Compound & Functional & Remark & Thermochemical threshold E$_{th}$(0 K) [eV] \\
\hline
gas-phase dissociative electron attachment e⁻ + SnMe2(OH) → SnMe(OH)⁻ + CH3 & PBE0-D3(BJ)//ωB97X-D3(BJ) & not checked against measurements & 0.64 \\